r2SCAN+U gives rhombohedral Sr6BiFe(BO3)6 (R-3) a magnetization M of 0.16 μ_B/atom.

hybrid DFT (HSE06) gives interstitial Li in α-Mg3Bi2 (P-3m1) a transition level ε(0/+1) measured from the VBM of 0.24 eV and a transition level ε(0/+1) measured down from the CBM of 0.00 eV.

r2SCAN+rVV10 predicts that a (210)-oriented surface of maslovite (BiPtTe) (terminated by half a layer of Pt, with BiTe beneath) has a directionally averaged tensile surface stress of 1.0 N/m.

hybrid DFT (HSE06) predicts that an alpha-selenious anhydride(100) slab (O-terminated, with SeO2 beneath, from the bulk band edges) has a VBM depth below vacuum of 9.24 eV.

DFT (r2SCAN) gives a tetragonal Fe3Co4Ge(001) slab (P4/mmm) (terminated by half a layer of FeGe, with 2 Co beneath) a sphere-integrated magnetisation of the outermost iron atoms of 3.13 Bohr magnetons and a sphere-integrated magnetisation of the outermost cobalt atoms of 1.86 Bohr magnetons.

r2SCAN+rVV10 predicts that orthorhombic Bi2O2(TeO3) (Aem2) has an out-of-plane distance between a layer's outermost nuclei of 9.81 angstrom, an interlayer distance in the bulk crystal of 11.54 angstrom and a closest atomic contact between neighboring layers of 2.88 angstrom.

DD-RSH-CAM predicts that the Cl_F defect in monoclinic LiAuF4 (lithium tetrafluoroaurate) (C2/c) (8f site at (0.13, 0.34, 0.18)) has a transition level ε(0/+1) measured from the VBM of 2.50 eV and a transition level ε(0/+1) measured down from the CBM of 5.53 eV.

PBE0 predicts that Mg on B's site next to a vacancy of B in BN (F-43m) (remark: Mg_B–v_B(0) can rearrange into a lower defect; Mg_B–v_B can rearrange into a lower defect) has a transition level ε(-1/0) measured from the VBM of 2.17 eV.

hybrid DFT (HSE06) predicts that the H_i–Si_Al center in α-aluminum(III) oxide has a metastable transition level ε(+1/+2) measured from the VBM of 5.67 eV, a metastable transition level ε(+1/+2) measured down from the CBM of 2.43 eV, a metastable transition level ε(0/+1) measured from the VBM of 4.39 eV and a metastable transition level ε(0/+1) measured down from the CBM of 3.71 eV.

r2SCAN with HSE06 band edges gives Li on Sr's site in SrZnF4 (I41/a) a zero-phonon transition energy for electron capture by the q = 0 defect of 6.64 eV, a structural relaxation energy after a defect of charge 0 captures an electron of 3.70 eV, an average phonon energy ⟨ħω⟩ for electron trapping at a defect of charge 0 of 40 meV, a lower bound on the Huang–Rhys factor S for electron capture in charge state 0 of 91.9, a classical barrier for nonradiative electron capture in the 0 charge state of 0.59 eV and a peak photon energy emitted if electron capture by the 0 charge state is radiative of 2.94 eV.

DFT (r2SCAN) predicts that the (100) surface of α-SrCN2 (Pnma) (ending in N over Sr) has a theoretical surface band gap of 3.53 eV.

r2SCAN with HSE06 band edges gives Sc on Ba's site in cubic BaF2 (Fm-3m) (in the growth that favours it most) (remark: further charges may be stable) a formation energy for EF in the middle of the band gap of -1.45 eV.

hybrid DFT (HSE06) gives a random substitutional alloy of AgRh0.5Ga0.5O2 (R-3m) a theoretical VBM–CBM gap of 2.21 eV.

r2SCAN with HSE06 band edges predicts that the La_W defect in low-temperature La2WO6 (4a position with (x, y, z) = (0.04, 0.38, 0.13)) (remark: further charges may be stable) has a number of unpaired electrons per defect of charge +3 of 0.00, a number of unpaired electrons per defect of charge +2 of 1, a number of unpaired electrons per defect of charge +1 of 0.00, a number of unpaired electrons per defect of charge -1 of 0.00 and a number of unpaired electrons per defect of charge -3 of 0.00.

DFT (r2SCAN) gives a cubic RuRhZnSn(111) slab (F-43m) (Zn-terminated, with Ru beneath and, on the other side, Rh-terminated, with Sn beneath) a surface energy averaged over both terminations of 2.06 J/m2 and a tensile surface stress averaged over both faces and all in-plane directions of 1.1 N/m.

DFT (r2SCAN) gives a tetragonal Co4Pt(101) slab (I4/m) (Co-terminated, with Co and Pt beneath) a sphere-integrated magnetisation of the outermost cobalt atoms of 2.16 Bohr magnetons and a sphere-integrated magnetisation of the outermost platinum atoms of 0.38 Bohr magnetons.

hybrid DFT (HSE06) predicts that a monoclinic BaZrSiO5(100) slab (C2/c) (O-terminated, with O and BaZrSiO beneath, from the bulk band edges) has a VBM depth below vacuum of 6.93 eV.

r2SCAN with HSE06 band edges gives the Te_As defect in hexagonal CaGa2As2 (P63/mmc) (at the chemical potential limit most favorable to the defect) (remark: further charges may be stable) a formation energy (charge +1, Fermi level at VBM) of 1.58 eV and a formation energy (charge -1, Fermi level at VBM) of 2.44 eV.

DFT (r2SCAN) predicts that a cubic Laves phase LaRu2(100) slab (terminated by 2 Ru, with La beneath) has a WF of 3.58 eV.

DFT (r2SCAN) predicts that a hexagonal LaGa2(0001) slab (P6/mmm) (La-terminated, with 2 Ga beneath and, on the other side, terminated by 2 Ga, with La beneath) has a surface energy averaged over both terminations of 1.40 J/m2 and a tensile surface stress averaged over both faces and all in-plane directions of -0.1 N/m.

r2SCAN with HSE06 band edges gives the P_Al defect in cubic GaAl3P4 (P-43m) (at the chemical potential limit most favorable to the defect) a formation energy for EF in the middle of the band gap of 1.56 eV.

r2SCAN with HSE06 band edges predicts that the Li_Mg defect in clinoenstatite (magnesium metasilicate) (at (0.24, 0.01, 0.46), Wyckoff 4e, for the growth condition that minimizes the defect's E_f) (remark: further charges may be stable) has a formation energy for EF in the middle of the band gap of -0.13 eV.

DFT (r2SCAN) predicts that a random substitutional alloy of Ca2Ge0.375Si0.625O4 (Pnma) has a mixing energy of 1.6 meV/atom, an Ω (regular solution model) of 0.047 eV per shared site, a crystallographic density Dx of 3.21 g/cm3 and a relative volume deviation from Vegard's law of 0.0 %.

DFT (r2SCAN) predicts that the neutral V_Mn defect in cubic MnCu7 (Fm-3m) (Mn-rich growth conditions) has a ΔEf of 1.03 eV.